DFT results

compound, case, functional, remark, result
amorphous InGaZnO4 of low density (4.75 g/cm³), "Zn atom (neighbours O at 1.83, 1.85 and 2.40 Å; nearest metal In at 2.80 Å; 2.42 Å from the defect) at an O vacancy holding one H (charge 0; as H on metal; the missing O was bonded to 2 In and 1 Zn; nearest metals In at 1.6 Å, Zn at 2.4 Å, In at 2.4 Å, Ga at 3.0 Å and In at 3.7 Å)", LAK on r2SCAN geometries, a learned potential made the glass; it may ionize in a larger cell; this form is never the stable one in HSE06, net s spin on the atom (in its PAW sphere) 0.029 electrons; net p spin on the atom (in its PAW sphere) 0.049 electrons; net d spin on the atom (in its PAW sphere) 0.020 electrons
amorphous gallium zinc oxide with an atomic Ga:Zn ratio of 1:1, "Ga atom (neighbours O at 1.84, 1.89 and 1.89 Å; H at 1.60 Å; nearest metal Zn at 2.84 Å; 1.6 Å from the defect) at an O vacancy holding one H (charge 0; as H on metal; the missing O was bonded to 2 Ga and 2 Zn; nearest metals Ga at 1.7 Å, Ga at 1.9 Å, Zn at 2.2 Å, Zn at 2.4 Å and Zn at 3.5 Å)", LAK on r2SCAN geometries, a learned potential made the glass; this form is never the stable one in HSE06, net s spin on the atom (in its PAW sphere) 0.015 electrons; net p spin on the atom (in its PAW sphere) 0.019 electrons; net d spin on the atom (in its PAW sphere) 0.003 electrons
amorphous phase of In-Ga-Zn-O with 2:3:1 cation stoichiometry, "Ga atom (neighbours O at 1.82, 1.84, 1.88 and 2.00 Å; nearest metal Ga at 3.01 Å; 4.82 Å from the defect) at an O vacancy (charge +1; the missing O was bonded to 1 In and 2 Ga; nearest metals Ga at 1.8 Å, In at 2.0 Å, Ga at 2.2 Å, Zn at 3.0 Å and In at 3.2 Å)", LAK on r2SCAN geometries, a learned potential made the glass; this form is never the stable one in HSE06, net s spin on the atom (in its PAW sphere) 0.003 electrons; net p spin on the atom (in its PAW sphere) 0.003 electrons; net d spin on the atom (in its PAW sphere) 0.001 electrons
amorphous gallium zinc oxide with an atomic Ga:Zn ratio of 1:5, "Zn atom (neighbours O at 1.92, 1.92 and 1.94 Å; H at 1.80 Å; nearest metal Ga at 2.80 Å; 1.8 Å from the defect) at an O vacancy holding one H (charge 0; as H on metal; the missing O was bonded to 1 Ga and 2 Zn; nearest metals Ga at 1.6 Å, Zn at 1.9 Å, Zn at 1.9 Å, Zn at 2.9 Å and Ga at 3.2 Å)", LAK on r2SCAN geometries, a learned potential made the glass; it may ionize in a larger cell; this form is never the stable one in HSE06, net s spin on the atom (in its PAW sphere) 0.010 electrons; net p spin on the atom (in its PAW sphere) 0.020 electrons; net d spin on the atom (in its PAW sphere) 0.009 electrons
amorphous phase of In-Ga-Zn-O with 1:4:1 cation stoichiometry, "Ga atom (neighbours O at 1.93, 1.99, 2.03 and 2.05 Å; H at 1.82 Å; nearest metal Ga at 2.97 Å; 1.67 Å from the defect) at an O vacancy holding one H (charge 0; as H on metal; the missing O was bonded to 2 Ga; nearest metals Ga at 1.7 Å, Ga at 2.1 Å, Ga at 2.7 Å, Zn at 2.8 Å and Zn at 3.1 Å)", LAK on r2SCAN geometries, a learned potential made the glass; it may ionize in a larger cell; this form is never the stable one in HSE06, net s spin on the atom (in its PAW sphere) 0.042 electrons; net p spin on the atom (in its PAW sphere) 0.039 electrons; net d spin on the atom (in its PAW sphere) 0.012 electrons
amorphous phase of In-Ga-Zn-O with 2:1:2 cation stoichiometry, "Ga atom (neighbours O at 1.79, 1.85 and 1.96 Å; nearest metal Zn at 2.88 Å; 1.83 Å from the defect) with the most spin in its sphere at an O vacancy with one H 3.8 Å away (charge 0; as H on metal; the missing O was bonded to 2 In and 1 Zn; the metals nearest to the vacant site are Zn at 1.6 Å, Ga at 1.8 Å, Zn at 2.2 Å, Zn at 3.1 Å and In at 3.1 Å)", HSE06 on r2SCAN geometries, a learned potential made the glass; this form is never the stable one in HSE06, net s spin on the atom (in its PAW sphere) 0.082 electrons; net p spin on the atom (in its PAW sphere) 0.095 electrons; net d spin on the atom (in its PAW sphere) 0.017 electrons
amorphous gallium zinc oxide with an atomic Ga:Zn ratio of 1:2, "O atom (neighbours Zn at 1.93 Å (which has 2 O), Zn at 1.94 Å (4 O), Ga at 2.04 Å (4 O), Zn at 2.14 Å (4 O); 2.66 Å from the defect) at an O vacancy holding one H (charge 0; as H on metal; the missing O was bonded to 1 Ga and 3 Zn; nearest metals Ga at 2.0 Å, Zn at 2.0 Å, Zn at 2.5 Å, Zn at 2.5 Å and Zn at 2.8 Å)", r2SCAN, a learned potential made the glass; this form is never the stable one in HSE06, net s spin on the atom (in its PAW sphere) 0.003 electrons; net p spin on the atom (in its PAW sphere) 0.044 electrons
amorphous indium zinc oxide with an atomic In:Zn ratio of 5:1, "H atom (neighbours In at 1.82 Å (which has 6 O), In at 2.24 Å (4 O), In at 2.26 Å (5 O); nearest O at 2.27 and 2.41 Å) at an O vacancy with one H 2.3 Å away (charge 0; as H on metal; the missing O was bonded to 3 In; the metals nearest to the vacant site are In at 1.9 Å, In at 2.1 Å, In at 2.2 Å, In at 2.9 Å and In at 3.3 Å)", r2SCAN, a learned potential made the glass; it may ionize in a larger cell; this form is never the stable one in HSE06, net s spin on the atom (in its PAW sphere) 0.024 electrons
amorphous Ga2O3, "O atom (neighbours Ga at 1.85 Å (which has 4 O), Ga at 1.88 Å (4 O), Ga at 1.88 Å (2 O); 2.6 Å from the defect) at an O vacancy holding one H (charge 0; as H on metal; the missing O was bonded to 3 Ga; nearest metals Ga at 1.9 Å, Ga at 2.2 Å, Ga at 2.3 Å, Ga at 3.0 Å and Ga at 3.5 Å)", r2SCAN, a learned potential made the glass; this form is never the stable one in HSE06, net s spin on the atom (in its PAW sphere) 0.009 electrons; net p spin on the atom (in its PAW sphere) 0.046 electrons
amorphous phase of In-Ga-Zn-O with 3:2:1 cation stoichiometry, "Ga atom (neighbours O at 1.82, 1.86 and 2.00 Å; nearest metal Zn at 2.55 Å; 1.9 Å from the defect) with the most spin in its sphere at an O vacancy holding one H (charge 0; as H on metal; the missing O was bonded to 1 In, 1 Ga and 2 Zn; nearest metals Zn at 1.9 Å, Ga at 1.9 Å, Zn at 2.4 Å, In at 2.4 Å and Ga at 2.6 Å)", HSE06 on r2SCAN geometries, a learned potential made the glass; this form is never the stable one in HSE06, net s spin on the atom (in its PAW sphere) 0.104 electrons; net p spin on the atom (in its PAW sphere) 0.126 electrons; net d spin on the atom (in its PAW sphere) 0.011 electrons
amorphous indium gallium oxide with an atomic In:Ga ratio of 1:2, "O atom (neighbours Ga at 1.87 Å (which has 4 O), Ga at 1.89 Å (3 O), Ga at 1.92 Å (5 O); 3.05 Å from the defect) at an O vacancy with one H 2.5 Å away (charge 0; as H on metal; the missing O was bonded to 1 In and 3 Ga; the metals nearest to the vacant site are Ga at 1.8 Å, Ga at 2.0 Å, Ga at 2.3 Å, In at 2.6 Å and Ga at 3.2 Å)", LAK on r2SCAN geometries, a learned potential made the glass; this form is never the stable one in HSE06, net s spin on the atom (in its PAW sphere) 0.005 electrons; net p spin on the atom (in its PAW sphere) 0.042 electrons
amorphous In-Ga-Zn oxide (In:Ga:Zn = 1:3:6), "O atom (neighbours Ga at 1.82 Å (which has 3 O), Ga at 1.87 Å (4 O), Zn at 2.04 Å (4 O); 1.71 Å from the defect) at an O vacancy holding one H (charge 0; as H on metal; the missing O was bonded to 2 Ga and 1 Zn; nearest metals Ga at 1.7 Å, Zn at 2.0 Å, Ga at 2.3 Å, Zn at 3.2 Å and Ga at 3.3 Å)", HSE06 on r2SCAN geometries, a learned potential made the glass; this form is never the stable one in HSE06, net s spin on the atom (in its PAW sphere) 0.004 electrons; net p spin on the atom (in its PAW sphere) 0.058 electrons
amorphous phase of In-Ga-Zn-O with 4:1:1 cation stoichiometry, "O atom (neighbours Ga at 1.83 Å (which has 2 O), In at 2.07 Å (5 O), In at 2.08 Å (5 O); 2.58 Å from the defect) at an O vacancy holding one H (charge 0; as H on metal; the missing O was bonded to 3 In; nearest metals Ga at 2.0 Å, In at 2.3 Å, In at 2.3 Å, In at 2.6 Å and In at 3.7 Å)", HSE06 on r2SCAN geometries, a learned potential made the glass; the structure isn't a minimum in HSE06; it may ionize in a larger cell; this form is never the stable one in HSE06, net s spin on the atom (in its PAW sphere) 0.003 electrons; net p spin on the atom (in its PAW sphere) 0.057 electrons
amorphous gallium zinc oxide with an atomic Ga:Zn ratio of 5:1, "O atom (neighbours Ga at 1.81 Å (which has 4 O), Ga at 1.85 Å (5 O), Zn at 1.95 Å (4 O); 3.09 Å from the defect) at an O vacancy holding one H (charge 0; as H on metal; the missing O was bonded to 2 Ga and 2 Zn; nearest metals Zn at 1.8 Å, Ga at 1.9 Å, Ga at 2.0 Å, Zn at 2.2 Å and Ga at 3.3 Å)", LAK on r2SCAN geometries, a learned potential made the glass; it may ionize in a larger cell; this form is never the stable one in HSE06, net s spin on the atom (in its PAW sphere) 0.007 electrons; net p spin on the atom (in its PAW sphere) 0.054 electrons
amorphous phase of In-Ga-Zn-O with 2:1:1 cation stoichiometry, "Ga atom (neighbours O at 1.81, 1.84 and 1.92 Å; H at 1.57 Å; nearest metal Zn at 3.03 Å; 1.57 Å from the defect) at an O vacancy with one H 2.4 Å away (charge 0; as H on metal; the missing O was bonded to 1 In and 2 Ga; the metals nearest to the vacant site are In at 1.8 Å, In at 2.4 Å, Ga at 2.6 Å, Zn at 3.0 Å and Ga at 3.5 Å)", LAK on r2SCAN geometries, a learned potential made the glass; this form is never the stable one in HSE06, net s spin on the atom (in its PAW sphere) 0.002 electrons; net p spin on the atom (in its PAW sphere) 0.004 electrons; net d spin on the atom (in its PAW sphere) 0.002 electrons